First-principles data

the reaction NiN* → Ni* + N* on Al-terminated NiAl(100) | rev-vdW-DF2 | TS Ni···N distance (bond cleavage): 2.02 angstrom | absolute value of the transition-state imaginary frequency, frozen slab: 129 cm-1 | net adsorbate charge at the transition state from Bader analysis: -3.00 e | zero-point energy contribution to the forward activation barrier: -0.03 eV
reaction NiCp(NO)* → Ni(Cp)* + NO* on Si-terminated NiSi2(111) precovered with 7.8 H per nm², A = 1.15 nm² | rev-vdW-DF2 (remark: the layer rearranges into a higher form than its reference, and a lower one may exist) | TS Ni···N distance (bond cleavage): 2.30 angstrom | absolute value of the transition-state imaginary frequency, frozen slab: 32 cm-1 | net adsorbate charge at the transition state from Bader analysis: -1.70 e | zero-point energy contribution to the forward activation barrier: -0.03 eV